First-principles data

Compound & Space group & System & Method & Remark & Result \\
\hline
cubic Ca-Ag-Au compound Ca2AgAu & Fm-3m, no. 225 & - & TPSS & - & average DOS within approximately ±0.2 eV of the Fermi level 0.730 states/eV per atom; average electron speed at the Fermi level 6.151 10⁵ m/s \\
K2HSBr & P21/m & - & HSE06+BSE & - & Eb^exc of the direct-exciton ground state 1.000 eV; lowest bright exciton energy 3.546 eV; index of refraction n at a wavelength of 589 nm accounting for electron-hole attraction 1.867 \\
tetragonal Ga4SbAsBi2 & I-4, no. 82 & - & r2SCAN+SOC & - & ΔHf -0.14 eV atom⁻¹ \\
double perovskite Ba2ScTaO6 & Fm-3m & - & HSE06 & - & cell volume per atom 13.9 Å^3/atom \\
tetragonal Au2Cu2SnSb (gold copper tin antimonide) & I4mm, no. 107 & -1% biaxial strain in the (001) plane & r2SCAN & - & theoretical band gap 0.00 eV \\
monoclinic Cu2ZnCdV2O8 & C2/m, no. 12 & +4.5% biaxial strain in the (001) plane, other dimensions held & r2SCAN & doubtful: two programs disagree under PBEsol & avg. in-plane stress (+ = tension) 8.298 GPa \\
trigonal ZrMn2O6 (zirconium manganese oxide) & P-31m, no. 162 & - & r2SCAN & not the ground state & hole effective mass (harmonic mean over directions) 1.612 m_0; maximum atom-resolved spin moment 2.609 μ_B \\
tetragonal KCsO (potassium cesium oxide) & P4/nmm, no. 129 & - & HSE06 & - & theoretical band gap 2.34 eV \\
tetragonal Pt-Pd-Li-Au compound Pt4Pd6LiAu & I4/mmm, no. 139 & - & HSE06 & - & cell volume per atom 15.0 Å^3/atom \\
Pd2AgZn & P4/mmm & - & LDA & without LO-TO splitting & highest phonon wavenumber at q = 0 (without LO–TO splitting) 237 cm^-1 \\
tetragonal InAl4P3As2 & I-4m2, no. 119 & - & HSE06 & - & electron effective mass 0.38 m_0 \\
tetragonal CsLiCdS2 (cesium lithium cadmium sulfide) & I-4m2, no. 119 & - & r2SCAN & - & length of lattice vector a 4.262 angstrom; lattice parameter c 14.31 angstrom; density 4.043 g/cm³; mean nearest-neighbour (NN) spacing 2.785 angstrom \\
orthorhombic Rb2SnBrI3 & Immm, no. 71 & - & GW (G0W0@HSE06) & - & theoretical band gap 2.05 eV \\
CaNiGeSi2 & I4mm & - & r2SCAN & - & ρλ figure of merit for c-axis transport 22.37 10⁻¹⁶ Ω m² \\
K2Au2Se3S & Amm2 & - & optB88-vdW & - & electron effective mass 0.71 m_0 \\
B3PAsSb & Cm & +0.8% uniaxial strain along [100] & LDA & - & theoretical smallest direct gap 1.011 eV \\
pirquitasite (silver zinc tin sulfide) & I-4, no. 82 & - & HSE06 & - & theoretical band gap 1.69 eV \\
trigonal RbK3Na2P2 (rubidium potassium sodium phosphide) & P3m1, no. 156 & - & LC-ωPBE & without LO-TO splitting & highest phonon wavenumber at q = 0 (without LO–TO splitting) 207 cm^-1 \\
orthorhombic LuScS2BrCl & Pmm2, no. 25 & - & SCAN+rVV10 & - & mixing energy relative to LuScS2Br2 and LuScS2Cl2 in the Pmm2 structure 4.165 meV/atom \\
tetragonal BaNi2Ti2O7 (barium nickel titanium oxide) & I4/mmm, no. 139 & - & PBEsol+DMFT & not the ground state & largest lasting magnetic moment of any d shell in the paramagnetic regime 1.856 μ_B; maximum short-time (τ = 0) d-shell moment 1.898 μ_B \\
enargite-type copper thiophosphate & - & - & HSE06 & - & theoretical smallest direct gap 2.402 eV \\
Sc3VO4Br4 & Fmm2 & - & vdW-DF & - & theoretical band gap 0.52 eV \\
B2 RuAl & Pm-3m & +1.5% biaxial strain in the (110) plane & vdW-DF3-opt2 & - & average DOS within approximately ±0.2 eV of the Fermi level 0.819 states/eV per atom; average electron speed at the Fermi level 5.405 10⁵ m/s; strain energy per atom 7.329 meV/atom; avg. in-plane stress (+ = tension) 5.684 GPa \\
hexagonal aluminum antimonide (AlSb) & P63/mmc, no. 194 & +2% biaxial strain in the (0001) plane & r2SCAN & - & average DOS within approximately ±0.2 eV of the Fermi level 0.320 states/eV per atom; average electron speed at the Fermi level 8.422 10⁵ m/s; avg. in-plane stress (+ = tension) 1.449 GPa \\